DFT results

* H-terminated Si(001)-(2×1) under +3.0% biaxial strain, reaction PH3(g) + H* → PH2* + H2(g) (exchange with a surface group; the two bonds swap partners) at a surface Si atom, 2.51 nm² cell: ωB97M-V//r2SCAN+rVV10 (remark: not checked against measurements) activation barrier (from the adsorbed state) 2.63 eV, transition-state energy (relative to the separated reactants) 2.30 eV, reverse barrier (from the adsorbed products) 2.54 eV, overall barrier (largest rise from any state to a later one, desorption included) 2.63 eV
* α-phase Al2O3(0001) surface after hydroxylation, with an areal density of bridging OH of 15.3 nm⁻², reaction O-H* + GaEt3 → O-GaEt2* + C2H6 (first ligand exchange), 1.37 nm² cell: rev-vdW-DF2//r2SCAN+rVV10 (remark: r2SCAN+rVV10 missed its lab check on barriers; a higher saddle may lie on the way; a lower path may exist) activation barrier (from the adsorbed state) 1.26 eV, transition-state energy (relative to the separated reactants) 0.22 eV, reverse barrier (from the adsorbed products) 1.93 eV, overall barrier (largest rise from any state to a later one, desorption included) 1.26 eV
* SiO2(101) (α-cristobalite, 4.9 F/nm²), etch step (*O)2SiF2 + CH3F(g) → (*O)SiF3 + *OCH3 (CH3F breaking the Si-O back bond; once the site has reacted with 1 HF), 1.63 nm² cell: rev-vdW-DF2//r2SCAN+rVV10 (remark: r2SCAN+rVV10 missed its lab check on barriers) activation barrier (from the adsorbed state) 2.46 eV, transition-state energy (relative to the separated reactants) 2.22 eV, reverse barrier 2.51 eV, overall barrier (largest rise from any state to a later one) 2.46 eV
* amorphous Si3N4 with 4.3 NH2 and 4.3 NH per nm², reaction N-H* + SiH(NMe2)3 → N-SiH(NMe2)2* + HNMe2 (SiH(NMe2)3 = tris(dimethylamino)silane), 1.16 nm² cell: ωB97M-V//r2SCAN+rVV10 (remark: r2SCAN+rVV10 missed its lab check on barriers; its edge-sharing tetrahedra may be unusually reactive; one patch of a glass that a learned potential made; the adsorbed and transition states count from slightly different forms of the surface; the slab has a lower form) activation barrier (from the adsorbed state) 1.42 eV
* hydrogen-passivated (2×1) reconstruction of the silicon (001) surface, outside the reaction site, reaction SiH3Cl(g) → SiH3* + Cl* (dissociative adsorption; SiH3 goes to the Ge atom and Cl to the Si atom) at neighbouring atoms of two dimers in one row (bare Si and bare Ge), 2.36 nm² cell: RPBE//r2SCAN+rVV10 (remark: r2SCAN+rVV10 missed its lab check on barriers) activation barrier (from the adsorbed state) 0.19 eV, transition-state energy (relative to the separated reactants) 0.34 eV, reverse barrier 2.15 eV, overall barrier (largest rise from any state to a later one) 0.34 eV
* amorphous TiO2 with 4.1 OH per nm², reaction O-H* + Ru(C6H6)(chd) → O-Ru(C6H6)(chd·H)* (Ru(C6H6)(chd) = (benzene)(1,3-cyclohexadiene)ruthenium), 1.46 nm² cell: HSE06-D3(BJ)//r2SCAN+rVV10 (remark: r2SCAN+rVV10 missed its lab check on barriers; a lower path may exist; one patch of a glass that a learned potential made) activation barrier (from the adsorbed state) 0.52 eV, transition-state energy (relative to the separated reactants) -0.79 eV
* amorphous HfO2 with 6.7 OH per nm², reaction O-H* + Hf(MeCp)2Me(OMe) → O-Hf(MeCp)2(OMe)* + CH4 (Hf(MeCp)2Me(OMe) = methoxo(methyl)bis(methylcyclopentadienyl)hafnium), 1.19 nm² cell: ωB97M-V//r2SCAN+rVV10 (remark: r2SCAN+rVV10 missed its lab check on barriers; a lower path may exist; one patch of a glass that a learned potential made) activation barrier (from the adsorbed state) 1.17 eV, transition-state energy (relative to the separated reactants) -0.49 eV
* bare Ru(0001), reaction Ru(dmbd)(CO)3 → Ru(dmbd)(CO)2* + CO* (dissociative adsorption; dmbd = 2,3-dimethylbutadiene), 1.01 nm² cell: rev-vdW-DF2//r2SCAN+rVV10 (remark: r2SCAN+rVV10 missed its lab check on barriers; a lower path may exist) activation barrier (from the adsorbed state) 0.14 eV, transition-state energy (relative to the separated reactants) -3.27 eV, reverse barrier 0.11 eV
* TiN(100) (clean surface), reaction acetone → C3H5O* + H* (by C-H scission, with the H going to the surface's N), 1.16 nm² cell: optB88-vdW//r2SCAN+rVV10 (remark: r2SCAN+rVV10 missed its lab check on barriers; its electronic state is in doubt) activation barrier (from the adsorbed state) 1.10 eV, transition-state energy (relative to the separated reactants) -0.05 eV
* W (110), bare, reaction Mo(NMe2)4 → Mo(NMe2)3* + NMe2* (Mo(NMe2)4 = tetrakis(dimethylamido)molybdenum), 1.13 nm² cell: RPBE//r2SCAN+rVV10 (remark: r2SCAN+rVV10 missed its lab check on barriers; a higher saddle may lie on the way; a lower, reacted state exists; other bonds change too; the adsorbed molecule has a nearly broken bond) activation barrier (from the adsorbed state) -0.04 eV
* clean Ge(001)-2×1, reaction AsH2C(CH3)3(g) → AsHC(CH3)3* + H* (dissociative adsorption) at the two atoms of one dimer (bare Ge and bare Ge), 2.56 nm² cell: RPBE//r2SCAN+rVV10 (remark: r2SCAN+rVV10 missed its lab check on barriers) activation barrier (from the adsorbed state) 0.67 eV, transition-state energy (relative to the separated reactants) 0.41 eV, reverse barrier 1.06 eV
* Co (0001), bare, reaction C2H3O2* → CH3* + CO2 at a full inhibitor layer of acetic acid (bound by AcOH → C2H3O2* + ½ H2; 6.8 per nm²), 1.47 nm² cell: optB88-vdW//r2SCAN+rVV10 (remark: r2SCAN+rVV10 missed its lab check on layers' densities and losses; other bonds change too) activation barrier 2.32 eV, reaction energy (to the adsorbed products) 1.62 eV, reaction energy (to the separated products) 1.40 eV, desorption energy of the gaseous product -0.22 eV
* clean GaN(11-20), reaction Mg(C5H5)2(g) → MgC5H5* + C5H5* (dissociative adsorption; MgC5H5 goes to the Ga atom and C5H5 to the N atom) at two bonded surface atoms (bare Ga and bare N), 1.14 nm² cell: RPBE//r2SCAN+rVV10 (remark: r2SCAN+rVV10 missed its lab check on barriers; a higher saddle may lie on the way; a lower path may exist; crowded by its periodic images; one fragment hasn't reached its own site; the saddle covers only a later part of the step; the saddle covers only part of the step) activation barrier (from the start of the path) 1.20 eV, transition-state energy (relative to the separated reactants) 1.27 eV, reverse barrier 0.77 eV, overall barrier (largest rise from any state to a later one) 1.31 eV
* otherwise H-passivated 4H-SiC(000-1) surface with bilayer-high steps, reaction BH3(g) → BH2* + H* (dissociative adsorption; BH2 goes to the C atom and H to the Si atom) at an atom of a step's edge and a top atom bonded to it (bare Si and bare C), 2.62 nm² cell: r2SCAN+rVV10 (remark: this method missed its lab check on barriers) activation barrier (from the adsorbed state) 0.07 eV, transition-state energy (relative to the separated reactants) -2.02 eV, reverse barrier 1.33 eV